Simulation summary

Formula & Symmetry & Theory & ΔHf [eV/atom] \\
\hline
Cu2HgSiSeS3 & Cm, no. 8 & DFT-r2SCAN & -0.46 \\